When AlAsHgTe in Pmm2 is calculated with HSE06 with spin-orbit coupling, the direct–fundamental bandgap difference ΔE_g in HSE06 with SOC is 0.00 eV.

We ran HSE06 with spin-orbit coupling on BiCdCs₂NaTe in Pmc2₁ and found that its direct–fundamental bandgap difference ΔE_g in HSE06 with SOC is 0.01 eV.

We ran HSE06 with spin-orbit coupling on CaHfO₃ in R3c and found that its direct–fundamental bandgap difference ΔE_g in HSE06 with SOC is 0.02 eV and its HSE06 VBM valley splitting is 0.000 meV.

We ran HSE06 with spin-orbit coupling on TlBiO2 in Pm and found that its direct–fundamental bandgap difference ΔE_g in HSE06 with SOC is 0.02 eV.

When BiAsTeSeS in R3m is calculated with HSE06 with spin-orbit coupling, the direct–fundamental bandgap difference ΔE_g in HSE06 with SOC is 0.00 eV, the HSE06 VBM valley splitting is 0.000 meV and the HSE06 Rashba fraction of the CBM spin texture is 100 %.

When B₃InN₃Sb₂ScTe₆ in P3 is calculated with HSE06 with spin-orbit coupling, the direct–fundamental bandgap difference ΔE_g in HSE06 with SOC is 0.40 eV, the HSE06 VBM valley splitting is 0.000 meV and the HSE06 Rashba fraction of the CBM spin texture is 44 %.

We ran HSE06 with spin-orbit coupling on alpha-GeTe and found that its direct–fundamental bandgap difference ΔE_g in HSE06 with SOC is 0.30 eV, its HSE06 VBM valley splitting is 190 meV and its HSE06 Rashba fraction of the CBM spin texture is 79 %.

We ran HSE06 with spin-orbit coupling on O₃PbPo in Pna2₁ and found that its direct–fundamental bandgap difference ΔE_g in HSE06 with SOC is 0.12 eV.

When Ag₂Bi₄CO₉ in Fmm2 is calculated with HSE06 with spin-orbit coupling, the direct–fundamental bandgap difference ΔE_g in HSE06 with SOC is 0.06 eV.

We ran HSE06 with spin-orbit coupling on ordered Sn₀.₅Ge₀.₅Te in R3m and found that its direct–fundamental bandgap difference ΔE_g in HSE06 with SOC is 0.24 eV, its HSE06 VBM valley splitting is 0.000 meV and its HSE06 Rashba fraction of the CBM spin texture is 93 %.

We ran HSE06 with spin-orbit coupling on BiC₂NaO₆ in Pmc2₁ and found that its direct–fundamental bandgap difference ΔE_g in HSE06 with SOC is 0.03 eV.